Calculated properties

At the r²SCAN+rVV10 level, a (001)-oriented surface of Nb3SeS3 (P21/m) shows a γ_surf of 0.95 J m-2.
According to r2SCAN, the (20-21) surface of Mn3Sn2Ge (P6/mmm) has a γ_surf of 1.09 J m-2.
According to r2SCAN, a (110)-oriented surface of Y3GeO7 (C2221) (remark: may be polar) has a γ_surf of 0.78 J m-2.
At the r²SCAN+rVV10 level, a (11-20)-oriented surface of Ca4PdO6 (R-3c) shows a γ_surf of 1.18 J m-2.
According to r²SCAN+rVV10, a (010)-oriented surface of BaCd (Cmcm) has a γ_surf of 0.42 J m-2.
According to r²SCAN+rVV10, a (010)-oriented surface of Zr3ZnN (Cmcm) has a γ_surf of 1.98 J m-2.
According to r²SCAN+rVV10, the (001) surface of Sc2NiAs (Amm2) (no spin) has a γ_surf of 1.41 J m-2.
At the r2SCAN level, a (130)-oriented surface of Ti4NiC2 (Cmcm) (spin polarization neglected) shows a γ_surf of 2.11 J m-2.
At the PBEsol level, a (0001)-oriented surface of SrPd6Sn4 (P-6m2) shows a γ_surf of 1.09 J m-2.
At the r2SCAN level, a (021)-oriented surface of ordered Ba0.5Ca0.5Sn (Cmcm) shows a γ_surf of 0.42 J m-2.
At the r²SCAN+rVV10 level, a (0001)-oriented surface of Bi3SbSe6 (R3m) shows a γ_surf of 0.15 J m-2.
At the r2SCAN level, a (111)-oriented surface of RbLaS4 (P4/nbm) shows a γ_surf of 0.37 J m-2.
According to r2SCAN, a (111)-oriented surface of LiSO3Cl (C2/m) has a γ_surf of 0.11 J m-2.
According to r²SCAN+rVV10, a (010)-oriented surface of BaZrO3 (Imma) has a γ_surf of 1.36 J m-2.
At the r2SCAN level, a (10-2)-oriented surface of FeGe3 (P-1) shows a γ_surf of 0.73 J m-2.
At the r2SCAN level, a (20-21)-oriented surface of TiAs (P63/mmc) shows a γ_surf of 1.25 J m-2.
According to r2SCAN, a (01-12)-oriented surface of Mn3Co4Ge (R-3m) has a γ_surf of 2.42 J m-2.
According to r2SCAN, a (101)-oriented surface of TiCo4Al3 (I4/mmm) has a γ_surf of 2.68 J m-2.
At the r2SCAN level, a (302)-oriented surface of pyrite-type PdN2 (remark: perhaps lowered by a distortion) shows a γ_surf of 0.49 J m-2.
At the PBEsol level, a (110)-oriented surface of Li2SrAg2 (P4/mmm) shows a γ_surf of 0.63 J m-2.
According to r2SCAN, the (10-10) surface of Ti3Al (P63/mmc) has a γ_surf of 2.21 J m-2.
At the r2SCAN level, a (100)-oriented surface of Ni4Sn (Imma) shows a γ_surf of 1.79 J m-2.
At the PBEsol level, a (30-31)-oriented surface of YRu3B2 (P6/mmm) shows a γ_surf of 2.58 J m-2.
According to r2SCAN, a (111)-oriented surface of Hf4GaSi (P4/mcc) has a γ_surf of 2.24 J m-2.
According to r2SCAN, the (211) surface of Ba3Ta4O12 (Im-3m) has a γ_surf of 1.39 J m-2.
At the r2SCAN level, the (011) surface of Sc3Cu4Ge4 (Immm) shows a γ_surf of 1.44 J m-2.
At the r2SCAN level, a (112)-oriented surface of Fe4Al3Si (I4/mmm) shows a γ_surf of 1.87 J m-2.
According to r2SCAN, a (101)-oriented surface of SrZnBr4 (I41/a) has a γ_surf of 0.19 J m-2.
According to r²SCAN+D4, a (0001)-oriented surface of Zr5As2Te4 (R-3m) has a γ_surf of 0.14 J m-2.
At the r2SCAN level, a (10-11)-oriented surface of Nb2Fe3Al (P63/mmc) shows a γ_surf of 2.63 J m-2.
According to r²SCAN+rVV10, a (130)-oriented surface of Ti4MoTe4 (I4/m) has a γ_surf of 0.56 J m-2.
According to r2SCAN, a (20-21)-oriented surface of La2Zn3Al6 (P-62m) has a γ_surf of 1.27 J m-2.